DFT-HSE06 predicts that an N vacancy near the interface of SiO2 on Si3N4 (4.6 Å into the amorphous Si3N4 from interface 1, at a site bonded to 3 Si) (remark: one site in one model; the glass itself may hold the carrier; this method missed its lab check) has a (-1/-2) charge transition level above the VBM of amorphous Si3N4 of 3.86 eV, a (-1/-2) charge transition level below the CBM of amorphous Si3N4 of 0.58 eV, a (-1/-2) charge transition level above the VBM of amorphous SiO2 of 6.27 eV and a (-1/-2) charge transition level below the CBM of amorphous SiO2 of 1.20 eV.